Computed values

Q: What does r2SCAN meta-GGA give for magnesium rhodium tin oxide (MgRh₂SnO₆) in #146?
A: The F_vib(50 K) is 74 meV/atom, the F_vib(100 K) is 73 meV/atom, the F_vib(200 K) is 67 meV/atom, the F_vib(298 K) is 54 meV/atom, the F_vib(600 K) is -20 meV/atom and the F_vib(1000 K) is -173 meV/atom.

Task: estimate the HSE06 + spin-orbit coupling result for yttrium silver telluride (YAgTe₂) in #113.
Answer: Seebeck coefficient α at 900 K without doping 99 μV K⁻¹